Computed values

formula; symmetry; system; theory; remark; result
hexagonal zirconium monophosphide; P63/mmc, No. 194; Sc_Zr, 25% Sc substitution; r2SCAN; -; "lattice constant a 3.710 Å; lattice constant c 12.61 Å; mean distance from the doped site to its 6 nearest neighbours 2.662 Å; change in volume per atom 0.471 %"
MgIn2Ga9; P4/mmm, No. 123; Pb_In, 1/8 substitution; LDA; -; density of states within about 0.4 eV of the Fermi level 0.384 states/eV per atom
SbVO4; I41md, No. 109; neutral v_O (next to 2 Sb and 1 V), 24-atom supercell, elemental reference states; HSE06; doubtful: it includes the strain energy of another functional's geometry; formation energy 4.52 eV
NbPdSi; P-62m, No. 189; (10-10) slab, film thickness 14.8 Å; HSE06; doubtful: it includes the strain energy of another functional's geometry; surface energy 2.06 J/m2
Sr4Hf3TiO12; P-1, No. 2; F_O (site 5 of 6), 1/24 substitution; N12; doubtful: the moment doesn't fit the electron count, so bands are partly filled on this k-mesh; "net spin moment of the cell 0.732 μB; largest spin moment on one atom 0.271 μB"
Hf5VAg4; Cmmm, No. 65; -; PBEsol; -; volume 18.5 Å³/atom
MoCrC2; P63/mmc, No. 194; -; PBEsol; -; "lattice constant a 2.813 Å; lattice constant c 10.80 Å"
MgCoSn; P4/nmm, No. 129; -; MACE-MPA-0 (machine-learned potential); -; bulk modulus 71 GPa
Ti5C4N; R-3m, No. 166; P_C (site 2 of 2), 1/16 substitution; r2SCAN; -; density of states within about 0.4 eV of the Fermi level 0.245 states/eV per atom
corundum-type titanium(III) oxide; -; Nb_Ti, 1/16 substitution; r2SCAN; -; "lattice constant a 5.094 Å; lattice constant c 13.88 Å; mean distance from the doped site to its 6 nearest neighbours 2.105 Å; change in volume per atom 0.827 %"
TiRu3P2; Pmc21, No. 26; (010) slab, film thickness 13.6 Å; PET-MAD-S 1.6 (machine-learned potential); -; surface energy 2.44 J/m2
NbW2MoS8; Imm2, No. 44; -; optB88-vdW; -; density of states within about 0.4 eV of the Fermi level 0.295 states/eV per atom
TlGe3SbTe5; Cm, No. 8; neutral Sb_Te (site 1 of 5), 30-atom supercell, elemental reference states; HSE06; doubtful: it includes the strain energy of another functional's geometry; formation energy 0.99 eV
Sr4Mg2In6Al7Cd; Amm2; middle pair; OFR2; doubtful: it includes the strain energy of another functional's geometry; interaction energy of the pair (negative for attraction) 0.089 eV
Fe14CoSi; Cmmm; -; r2SCAN+rVV10; -; "density of states within about 0.4 eV of the Fermi level 0.548 states/eV per atom; spin polarisation near the Fermi level -37.35 %; largest spin moment on one atom 2.767 μB"
Sc4PtIn3; P4/mmm; -; AM05; doubtful: it includes the strain energy of another functional's geometry; formation energy -0.67 eV/atom